Simulation summary

hexagonal tantalum nitride (P-62m), Fe(i) migration by RPBE on r2SCAN geometries (remark: not checked against measurements; a lower path may be missing) -> migration barrier (along [001]) 1.38 eV, upper bound on the migration barrier (in all three dimensions) 2.17 eV
hydroxylated α-Al2O3(0001), with 15.3 bridging OH per nm², band of the rock of CH3 bonded to Al (the 2nd highest in wavenumber of 3 such; 4 modes per cell) at the reacting site after the step O-SiMe3* + Al2Me6 → O-Al2Me5* + SiMe4 (earlier: SiMe3(NMe2) binds at O-H and loses NMe2 as HNMe2), 1.4 nm² cell by rev-vdW-DF2 (remark: such values missed their lab check in r2SCAN+rVV10; the product may have lower forms) -> harmonic wavenumber (intensity-weighted mean) 721 cm-1
Sn on W's site in amorphous W36Si14N50, mean over sites by r2SCAN meta-GGA (remark: not checked against measurements; a learned potential made the glass; only 1 site gave a value; sites were chosen for an easy hop of the host's atom) -> binding energy to a neighbouring W vacancy (positive if they attract) 0.52 eV, activation energy of the vacancy hop relative to W's own (barrier difference less binding) -0.71 eV
Si–Si bond scission in Si(OH)3-Si(SiH3)(GeH3)2 (SiGe cluster model) by aqueous F⁻, 1 M etchant, 3 more waters treated explicitly, associative channel by ωB97M-V/SMD//B3LYP-D4 (remark: this method missed its lab check) -> Gibbs energy of the reactant complex relative to the separated reactants (25 °C) 15.3 kJ/mol, Gibbs energy of the first transition state relative to the separated reactants (Si-F forms, 25 °C) 36.4 kJ/mol, Gibbs energy of the first intermediate relative to the separated reactants (adduct, 25 °C) 20.2 kJ/mol, Gibbs energy of the second transition state relative to the separated reactants (Si-Si breaks, 25 °C) 29.7 kJ/mol, Gibbs energy of the second intermediate relative to the separated reactants (with the bond broken and a new group on the center, 25 °C) -11.2 kJ/mol, Gibbs energy of the third transition state relative to the separated reactants (H transfer, 25 °C) 11.5 kJ/mol
polar o-ZrO2 co-doped on the cation sublattice with Ga (3.12%) and V (3.12%), stress-free, Zr30GaVO64 SQS supercell, one configuration by HSE06 on r2SCAN+rVV10 geometries (remark: not checked against measurements) -> calculated band gap (counting any defect levels) 3.23 eV
Ru atom inserted into amorphous GeSe, Fermi level in the centre of the gap by r2SCAN meta-GGA (remark: not checked against measurements; a learned potential made the glass) -> most stable charge state 0.00 e
aluminum nitride, Sc at the Al position next to B at the Al position, defect charge -1, electron spin 1/2, point symmetry ~C1 by HSE06 hybrid DFT -> net spin on all the Al atoms 0.35 electrons, net spin on all the B atoms 0.03 electrons, net spin on all the N atoms 0.28 electrons, net spin on all the Sc atoms 0.34 electrons
a free-standing (110) film of 8 cation layers cut from rutile (P42/mnm) GeO2, bare by r2SCAN+rVV10 (remark: not checked against measurements) -> spacing between cation layers 1 and 2 (counted from the surface, mean of both faces) 3.138 Å, spacing between cation layers 2 and 3 (counted from the surface, mean of both faces) 3.123 Å, spacing between cation layers 3 and 4 (counted from the surface, mean of both faces) 3.110 Å, spacing between cation layers 4 and 5 (counted from the surface, mean of both faces) 3.116 Å
shorted metal/ZnO/metal structure ((0001)-oriented wurtzite film, Co(0001) electrodes), 8 cation planes thick, hcp Co strained to fit the film, abrupt single-domain model, planes counted from the interface that the polarization points away from by r2SCAN+rVV10 (remark: not checked against measurements; an electrode reconstructed) -> out-of-plane polar cation-anion offset in cation plane 7 0.64 Å, out-of-plane polar cation-anion offset in cation plane 8 0.72 Å
Ru–ligand bond scission on Al/Ru-terminated RuAl(110) (Ru(cyclo[CCHCHCHCHCH])* → Ru* + cyclo[CCHCHCHCHCH]*) by r2SCAN+rVV10//rev-vdW-DF2 (remark: this method puts whole depositions too far uphill; an adsorbate's ring lies on the surface, and has nearly left its metal; the slab's lower magnetic state isn't used) -> reaction energy (each species adsorbed separately) 1.04 eV
interstitial B beneath the TiN(100) surface, energetically most favourable site up to 2.15 Å into the slab, at 1.4 B atoms per square nanometre by BEEF-vdW on rescaled rev-vdW-DF2 geometries (remark: the same calculation in rev-vdW-DF2 missed its lab check on pure metals) -> absorption energy (B taken from gaseous BH3 minus 3/2 H2, negative if exothermic) 2.88 eV, energy relative to B on the surface 2.02 eV
NH3-assisted Si-N hydrolysis step in aqueous etching of SiCN (modeled by the Si(CH2SiH3)(OH)2-NHSiH3 cluster), 1 M etchant, 3 more waters treated explicitly, associative channel by r2SCAN-D4/SMD//B3LYP-D4 (remark: this method missed its lab check; the change with temperature is unreliable; ωB97M-V's Si-N barriers are far below those from measured etch rates) -> log10 of the Eyring rate per bond in s⁻¹ (80 °C, 1 mol/L of etchant) 2.1